DFT results

Compound, System, Method, Remark, Result
α-cristobalite SiO2(101) with 4.9 single silanols per nm², "reaction Ga-O-H* + Zr(NMe2)4 → Ga-O-Zr(NMe2)3* + HNMe2 (next cycle's ligand exchange; following O-H* + GaMe3 → O-GaMe2* + CH4 and then O-GaMe2* + H2O → O-GaMe(OH)* + CH4 and then O-GaMe(OH)* + H2O → O-Ga(OH)2* + CH4; the grafted Ga is bonded to one O and one OH of the surface), 1.63 nm² cell", r2SCAN+rVV10, the starting surface has a lower form, "highest occupied level of the slab (before the step, relative to vacuum) -7.76 eV; lowest unoccupied level of the slab (before the step, relative to vacuum) -1.70 eV"
"β-Si3N4(0001) (NH2: 6.0 nm⁻², NH: 6.0 nm⁻²)", "etch step (*N)2Si(OH)2 + HF(g) → (*N)SiF(OH)2 + *NH (HF breaking the Si-N back bond; once the site has reacted with 1 H2O; the site also has a dative bond to *NH2), 1.50 nm² cell", r2SCAN+rVV10, -, "highest occupied level of the slab (before the step, relative to vacuum) -4.41 eV; lowest unoccupied level of the slab (before the step, relative to vacuum) -0.59 eV; change in the cell's outward dipole (at the transition state, from the surface before the step) -0.03 e Å"